Computed values

Hg₂MnUO₆ (P2₁/c, #14) by r2SCAN+U -> calculated E_gap 0.3 eV
ScNbF₆ (Fm3̄m, #225) by r2SCAN -> calculated E_gap 0.4 eV
Tl₂SnF₆ (P3̄m1, #164) by r2SCAN -> calculated E_gap 4.8 eV
Hg₃S₂F₂ (I2₁3, #199) by HSE06 -> calculated E_gap 3.2 eV